First-principles data

compound, space group, system, theory, remark, result
CrRh2 intermetallic, -, "(010)-oriented film, film thickness ca. 14 Å, Miller–Bravais indices {10-10} in the hexagonal parent, Ir substitution at the outermost Rh positions", hybrid DFT (HSE06), -, work function Φ 5.60 eV
BaNi2Ge (barium nickel germanide), "P63/mmc, #194", "(10-10) slab, 3.6 Å thick film", DFT (PBEsol), -, work function Φ 3.56 eV
CrTiHfN3 (chromium titanium hafnium nitride), "P3m1, #156", "neutral vacant titanium site, 24-atom simulation cell", DFT-LDA, not the ground state, mean density of states in a window of roughly ±0.4 eV centred on EF 0.403 states/eV per atom; spin polarization near the Fermi level 14.69 %; total magnetic moment per cell 9.437 Bohr magnetons; maximum atom-resolved spin moment 2.303 Bohr magnetons
MgYSc4Se8 (magnesium yttrium scandium selenide), "R3m, #160", -, optB88-vdW, -, mean density of states in a window of roughly ±0.4 eV centred on EF 0.569 states/eV per atom
ordered In0.5Ga0.5Se0.5Te0.5, "P63mc, #186", "atomically thin sheet, thickness of 3 layers", HISS+SOC, -, theoretical band-gap energy 1.60 eV
ZrS2 (zirconium sulfide), -, atomically thin sheet, hybrid DFT (HSE06), -, electron affinity (EA) 5.06 eV
L12 TaCo3, -, "hafnium incorporated on the tantalum sublattice, 1 out of 8", DFT-LDA, -, mean density of states in a window of roughly ±0.4 eV centred on EF 1.174 states/eV per atom
Ca8SnPbO10, P4, -, hybrid DFT (HSE06), -, theoretical band-gap energy 3.09 eV
ordered Mg0.5Cd0.125Hg0.125Zn0.25Se, "Pm, #6", -, MACE-MPA-0 (machine-learned potential), -, G_Hill 17.35 GPa; Young's modulus (Voigt–Reuss–Hill average) 46.23 GPa; frequency of the highest optical mode at Γ in the computed cell 300.4 cm^-1; ΔH_mix relative to Mg2HgZnSe4 (R3m) and Mg2CdZnSe4 (R3m) -0.143 meV atom⁻¹; VRH Poisson's ratio 0.333; polycrystalline longitudinal sound velocity 3.925 km s⁻¹
ordered BaGaSn0.5Ge0.5Sb3, "Pm, #6", -, DFT (PBEsol), -, V/N 30.6 Å3/atom
InSiS3, "C2/m, #12", "atomically thin sheet, 1L", r²SCAN+rVV10, -, VBM depth below vacuum 6.25 eV
Ba3VO5, I4/mcm, "neutral Ba vacancy (10-fold site), 36-atom cell", WC, doubtful, theoretical max. energy gap near EF 1.866 eV
CaLaSi2 (calcium lanthanum silicide), -, "(001)-oriented film, thickness ≈ 13 Å, indices referred to the ordered cell, Sn substituted for the outermost Si", DFT (PBEsol), -, average nearest-neighbor distance ⟨dNN⟩ 2.777 angstrom; distance between the outermost atomic planes 12.61 angstrom; dNN between a substituted site and the rest of the film 2.675 angstrom
Ti2MoAl5 intermetallic, "P4/mmm, #123", "neutral titanium-on-aluminum antisite defect (next to 8 Al and 4 Mo), 32-atom simulation cell", DFT (r2SCAN), -, mean density of states in a window of roughly ±0.4 eV centred on EF 0.613 states/eV per atom
K4TlInCl6 (potassium thallium indium chloride), "C2/m, #12", -, DFT-LDA, doubtful: it includes the strain energy of another functional's geometry, formation energy -1.70 eV atom⁻¹
ordered Sn0.5Ge0.5O2(110) surface, "I41md, #109", 9.2 Å thick film, DFT (PBEsol), -, E_surf 1.04 J/m²
Pt3NiAl4 intermetallic, "P4/mmm, #123", -, DFT (PBEsol), -, bulk modulus B 194 GPa
Na3Sr3Sb2Bi, P-62m, "(10-10) surface, 21.3 Å film", DFT (r2SCAN), -, E_surf 0.66 J/m²
Nb5Mo4Cu intermetallic, "P4/mmm, #123", "neutral vacant molybdenum site (8-fold site), 40-atom simulation cell", DFT (PBEsol), -, mean density of states in a window of roughly ±0.4 eV centred on EF 0.836 states/eV per atom
BaSrTiSe4 (barium strontium titanium selenide), "P21/m, #11", -, ωB97X, -, theoretical max. energy gap near EF 7.736 eV; theoretical E_gap (HOMO-LUMO) 7.736 eV
KLiS, -, "(100) film, about 13 Å thick, with Cs for the outermost K", HISS+SOC, -, theoretical smallest direct gap 3.511 eV
ordered Sn0.5Si2.5Ge2C, "P1, #1", "neutral tin-on-silicon antisite defect (site 5 of 5), 24-atom simulation cell", DFT (PBEsol), "doubtful: the cells may differ in a second way, such as a distortion that only some of them made, so their differences needn't come from the stated change", mean density of states in a window of roughly ±0.4 eV centred on EF 0.234 states/eV per atom
Ta3VN4 (tantalum vanadium nitride), "P-6m2, #187", "neutral vacant tantalum site (site 2 of 2), 32-atom simulation cell", hybrid DFT (HSE06), doubtful, total magnetic moment per cell 1 Bohr magnetons
Rb2CaZn2Se2S2, "Cm, #8", -, DFT (PBEsol), -, static εr 10.2